Crystal	Space group	System	Functional	Remark	Result
antiperovskite Ca₃PbO	-	-	r²SCAN+rVV10	-	net magnetization 0.0 μB/atom
In₁₆SbAs₁₅	I-43m	-	r²SCAN+rVV10	-	heat of formation -0.3 eV/atom
Ca₃AlN₃	P2₁/c	-	HSE06	-	calculated band gap 3.7 eV
VSi₂₈C₃	I-43m	-	B3LYP	-	calculated density 2.44 g/cc; E_compound − E_competing phases 287 meV atom⁻¹
ScGa₃N₄	Cm	-	derived from a search for surface states (r²SCAN)	may differ on a face or cut of like energy	surface-to-bulk band gap ratio (semilocal DFT) 74 %
cubic double perovskite Ba₂CaOsO₆	-	-	r²SCAN	-	largest local moment 0.90 μB; saturation magnetization 0.16 T; modulus of the electron spin polarization P(E_F) 100 %; FM stabilisation energy against the most favourable competing order 7 meV per magnetic atom
Ti₂TaO₆	P-31m	-	r²SCAN	-	compression modulus 242 GPa
Ge₄Se₃S	Pmn2₁	-	HSE06	-	heat of formation -0.2 eV/atom
CuCd₂AlS₄	Pmn2₁	-	HSE06+D3	-	heat of formation -0.8 eV/atom
V20PtSi4C7	Cmm2	(101) surface	r²SCAN	-	E_surf 2.7 J/m²
beta-NaGaO₂	-	-	r²SCAN+rVV10, averaged at 300 K	-	mean hole effective mass m_h* 2.95 m0
hcp Tc	-	(10-10) surface	r²SCAN	-	E_surf 2.7 J/m²
RbMoSbO6	Ima2	-	HSE06	-	average volume per atom 15 Å³/atom
Sr₂Ag₃In	Cm	-	r²SCAN	-	G 14 GPa; Young modulus 37 GPa
calcite-type AlBO₃	R-3c	neutral vacancy on the oxygen sublattice (V_O), O-rich	r²SCAN	-	energy of formation 7.2 eV
beta-AgVO₃	Cm	-	r²SCAN	-	Gibbs free energy of OH adsorption 2.72 eV; overpotential for the oxygen evolution reaction (OER) 1.49 V; reaction Gibbs energy ΔG of the OH-to-O step 2.17 eV; distance of the descriptor ΔG(*O) − ΔG(*OH) from 1.6 eV 0.57 eV
Hf₄CN	I4₁md	-	r²SCAN	-	G 106 GPa; Young modulus 268 GPa
PuMnGe	P63/mmc	-	r²SCAN	-	heat of formation -0.5 eV/atom
BaCu₃Sn₄O₁₂	Im-3	-	r²SCAN+U	-	largest local moment 0.71 μB; saturation magnetization 0.15 T; FM stabilisation energy against the most favourable competing order 1 meV per magnetic atom
Li4CaP2	R-3m	-	r²SCANh	-	calculated lowest direct bandgap 2.98 eV; calculated density 1.86 g/cc; E_compound − E_competing phases 4 meV atom⁻¹
Tb2Cd7	P-3m1	-	r²SCAN	-	average volume per atom 23 Å³/atom
In₂TeS₂	R3m	-	the study of doping limits (r²SCAN+rVV10, against HSE06's band edges)	-	p-type Fermi-level pinning energy above the valence-band maximum 0.38 eV; n-type doping limit below the CBM -0.16 eV
Li₂₄RuNb₇O₂₈	P1	-	HSEsol	the magnetic order is undecided	net magnetization 0.0 μB/atom
Y2MgNi2	P4/mbm	(201) surface, no spin	r²SCAN	-	E_surf 1.2 J/m²